First-principles data

DFT (r2SCAN) gives the (11-20) surface plane of Nb2Mn3Si (#194) a work function of 4.01 eV.
DFT (r2SCAN) predicts that the (11-1) surface plane of MgB10H8 (#15) has a surface energy of 0.47 J/m².
DFT (r2SCAN) gives FeCoAs (#189) a shear modulus of 74 GPa and a Young's modulus of 193 GPa.
r2SCAN+rVV10 predicts that Bi2Cu2O5 (#45) has a formation energy of -1.08 eV per atom.
DFT (r2SCAN) predicts that Cu3Al20Sb21 (#143) has a formation energy of -0.19 eV per atom.
DFT (r2SCAN) predicts that CaNiAu5As3 (#6) has a calculated band gap of 0.00 eV.
DFT (r2SCAN) gives Sr3GdAl8O16 (#4) a net magnetic moment of 0.00 μB per atom.
RPBE predicts that TiV3Co2AlB12 (Imm2) (compare: mixture) has a volume in RPBE of 8.16 Å³ per atom and a formation energy in RPBE of -0.580 eV per atom.
DD-RSH-CAM with spin-orbit coupling gives indium vanadate (#4) a calculated excess of the least direct gap over the band gap by DD-RSH-CAM of 0.07 eV.
r2SCAN+rVV10 gives Co2RhGa2 (#139) a formation energy of -0.34 eV per atom.
DFT (r2SCAN) predicts that Ti2ReB3 (Pnma) has a bulk modulus of 278 GPa.
r2SCAN+rVV10 gives YPtTiTe5 (#11) a volume of 28.3 Å³ per atom.
DFT (r2SCAN) gives Cu20Zn3Be7O40 (#119) a bulk modulus of 197 GPa.
r2SCAN+U predicts that Ni2WO6 (#15) has a volume of 11.9 Å³ per atom.
DFT (r2SCAN) gives CuHfO3 (#2) a volume of 11.2 Å³ per atom.
DFT (r2SCAN) predicts that Sc3Sn (#194) has a density of 4.62 g/cm³, an energy above competing phases of -8 meV/atom, a cohesive energy of 4.33 eV/atom and a states at Fermi level of 0.48 per eV per atom.